First-principles data

crystal; symmetry; method; result
Sc2SrSe4; Cmcm; r²SCAN+rVV10; "ρ_calc 4.78 g cm⁻³; signed distance to the hull of all other phases (positive above) 29 meV atom⁻¹; cohesive energy (E_coh) 5.12 eV atom⁻¹"
ReOs; Pmma; r2SCAN; "ρ_calc 21.82 g cm⁻³; signed distance to the hull of all other phases (positive above) -24 meV atom⁻¹; cohesive energy (E_coh) 7.93 eV atom⁻¹; total density of states (TDOS) at EF 0.65 per eV per atom"
ReBi2TlO8; C2/m; r2SCAN; "ρ_calc 8.62 g cm⁻³; signed distance to the hull of all other phases (positive above) 36 meV atom⁻¹; cohesive energy (E_coh) 4.45 eV atom⁻¹"
calcite-type AlBO3; R-3c; r2SCAN; "ρ_calc 3.61 g cm⁻³; signed distance to the hull of all other phases (positive above) 2 meV atom⁻¹; cohesive energy (E_coh) 6.60 eV atom⁻¹"
PtBa; Pm-3m; PBE; "ρ_calc 9.68 g cm⁻³; signed distance to the hull of all other phases (positive above) 117 meV atom⁻¹; cohesive energy (E_coh) 4.39 eV atom⁻¹; total density of states (TDOS) at EF 0.02 per eV per atom"
Ca3CN2S2; P-3m1; r2SCAN; "ρ_calc 2.46 g cm⁻³; signed distance to the hull of all other phases (positive above) 26 meV atom⁻¹; cohesive energy (E_coh) 5.39 eV atom⁻¹"
ordered NdGa0.5Al0.5O3; P21/c; r2SCAN; "ρ_calc 7.20 g cm⁻³; signed distance to the hull of all other phases (positive above) 6 meV atom⁻¹"
Rb3SbTe4; R3c; r²SCAN+rVV10; "ρ_calc 4.44 g cm⁻³; signed distance to the hull of all other phases (positive above) 20 meV atom⁻¹; cohesive energy (E_coh) 2.73 eV atom⁻¹"
Sr3H12B2; C2/c; r2SCAN; "ρ_calc 2.64 g cm⁻³; signed distance to the hull of all other phases (positive above) -4 meV atom⁻¹; cohesive energy (E_coh) 3.21 eV atom⁻¹"
GaPt5P; P4/mmm; r²SCAN+rVV10; "ρ_calc 17.12 g cm⁻³; signed distance to the hull of all other phases (positive above) -13 meV atom⁻¹; cohesive energy (E_coh) 5.81 eV atom⁻¹; total density of states (TDOS) at EF 0.14 per eV per atom"
PrCo2B2; I4/mmm; r2SCAN; "ρ_calc 7.25 g cm⁻³; signed distance to the hull of all other phases (positive above) -63 meV atom⁻¹; total density of states (TDOS) at EF 0.37 per eV per atom"
Ni2LuSi2; I4/mmm; r2SCAN; "ρ_calc 8.12 g cm⁻³; signed distance to the hull of all other phases (positive above) -56 meV atom⁻¹; cohesive energy (E_coh) 5.44 eV atom⁻¹; total density of states (TDOS) at EF 0.59 per eV per atom"
HfBr2F2; P4/mmm; r²SCAN+rVV10; "ρ_calc 4.19 g cm⁻³; signed distance to the hull of all other phases (positive above) 103 meV atom⁻¹; cohesive energy (E_coh) 5.03 eV atom⁻¹"
TlMoO6P; Fddd; r2SCAN; "ρ_calc 5.25 g cm⁻³; signed distance to the hull of all other phases (positive above) -15 meV atom⁻¹; cohesive energy (E_coh) 5.20 eV atom⁻¹"
TaOF3 (tantalum oxytrifluoride); Cmcm; r²SCAN+rVV10; "ρ_calc 6.61 g cm⁻³; signed distance to the hull of all other phases (positive above) 24 meV atom⁻¹; cohesive energy (E_coh) 6.19 eV atom⁻¹"
BeMgCs2Cl6; P-3m1; r2SCAN; "ρ_calc 3.16 g cm⁻³; signed distance to the hull of all other phases (positive above) 110 meV atom⁻¹; cohesive energy (E_coh) 3.49 eV atom⁻¹"